LiAg$_{3}$ in Imm2, no. 44
functional: PBE
remark: doubtful: the cell and its end members may not have kept one structure
alloy formation energy referenced to the P63/mmc phases of lithium and silver: -126.2 meV atom⁻¹

orthorhombic Sr$_{2}$Si in Pnma, no. 62, (010) facet, d$_{slab}$ = 5.2 Å
functional: PBEsol
VBM depth below vacuum: 0.5 eV

NaAgPdH4 in I-4m2
functional: SevenNet-0 (machine-learned potential)
θ$_{D}$^el: 279.4 K

SnSi2C3 in Cm
functional: PBE
computed maximum gap around the Fermi energy: 0.938 eV
computed ε(lowest unoccupied) − ε(highest occupied): 0.938 eV

CdSn$_{5}$O$_{6}$ in Pmm2, no. 25, $\mathrm{V_{Sn}}$[0] (site 3 of 3), 24-atom supercell
functional: optB86b-vdW
DOS within ~0.4 eV of E$_{F}$: 0.165 states/eV per atom

SnZnSe$_{2}$ in R3m, no. 160, isolated sheet, 1-layer-thick film
functional: PBE+D3(BJ)
remark: doubtful
VBM depth below vacuum: 5.3 eV

In2Si2O7 in C2/m
functional: PBE0@PBE
computed E$_{g}$: 5.5 eV

LaLuTa2O8 in C2
functional: PBE
unit cell dimension a: 7.103 angstrom
unit-cell parameter b: 11.21 angstrom
cell length c: 5.124 angstrom

IrO$_{2}$ in P4$_{2}$/mnm, no. 136, $\mathrm{H_{i}}$[0], 24-atom supercell
functional: PBEsol
remark: doubtful: the average over energy may be far from the value at the Fermi level itself, and can even change the other way
DOS within ~0.4 eV of E$_{F}$: 0.433 states/eV per atom

Se in P3$_{1}$21, no. 152, $\mathrm{Br_{Se}}$, 5.56% Br-doped
functional: PBE+D3(BJ)
unit cell dimension a: 4.011 angstrom
cell length c: 5.243 angstrom
average nearest-neighbor distance at the 2-coordinate dopant site: 2.724 angstrom
relative change in volume per atom: 0.624 %

Cd$_{2}$Al$_{4}$Se$_{3}$S$_{5}$ in Cm, no. 8
functional: LDA
effective mass of electrons: 0.24 m_e

Ga4AlAs5 in Imm2, (100) surface, 4.0 Å film
functional: HSE06@PBE
computed E$_{g}$: 2.4 eV
experimental value: Al0.2Ga0.8As (alloy, F-43m): band gap = 1.76 eV (film, low temperature, -400 mV bias, photocurrent onset)

SiTe2 in P-3m1, sheet, 3 layers
functional: PBE+D3(BJ)
energy of cleavage: 0.5 J/m²

HfZr2N3 in C2/m, (100) surface, 6.9 Å film
functional: PET-MAD-S 1.6 (machine-learned potential)
surface energy per unit area: 1.4 J/m²

β-Si$_{3}$N$_{4}$, (0001) facet, d$_{slab}$ = 7.3 Å
functional: PBEsol
CBM depth below vacuum: 4.0 eV
experimental value: Si3N4 (amorphous): electron affinity = 2 eV

HfZrN2 in P4/mmm
functional: PET-OMAD-S (machine-learned potential)
bulk elastic modulus: 255 GPa